Computed values

Compound & Case & Method & Remark & Result \\
\hline
the reaction CH3CH2I* → CH3CHI* + H* on Ir(111) precovered with 7.8 Cl per nm² & 1.03 nm² cell & optB88-vdW//rev-vdW-DF2 & the same calculation in rev-vdW-DF2 missed its lab check on clean surfaces' barriers; the barrier may be too high, as the path starts above the reactants' lowest state; the layer rearranges into a higher form than its reference, and a lower one may exist; the search may have missed a lower arrangement of the layer & activation barrier from the adsorbed reactant 1.65 eV; reverse activation barrier from the separately adsorbed products 0.88 eV; energy of the transition state relative to the gas-phase reactant 1.11 eV; energy of the transition state less that on the clean surface, both relative to the gas 1.42 eV \\
Ru(acac)3(ads) → Ru(CH₃C(O)CHC(CH₂)O)(acac)2(ads) + H(ads) on acac-precovered Ru(101̄5) (1.2 acac/nm²) & 1.69 nm² cell, acac: acetylacetonate & RPBE//rev-vdW-DF2 & the reactant is unbound in this method, so this means little & activation barrier from the adsorbed reactant 0.42 eV \\
the reaction SiHCl3* → SiHCl2* + Cl* on Si-terminated CoSi2(111) precovered with 0.7 iPr-dad per nm² & 1.49 nm² cell, iPr-dad: 1,4-diisopropyl-1,4-diazabutadiene & rev-vdW-DF2 & this method missed its lab check on clean surfaces' barriers & activation barrier from the adsorbed reactant 0.67 eV; reverse activation barrier from the separately adsorbed products 1.62 eV; energy of the transition state relative to the gas-phase reactant 0.16 eV \\
elementary step *BOC(CH₃)(CHC(CH₃)(O)) → *acac + *B over Rh(100) & acac: acetylacetonate & rev-vdW-DF2 & this method missed its lab check & activation barrier from the adsorbed reactant 1.14 eV \\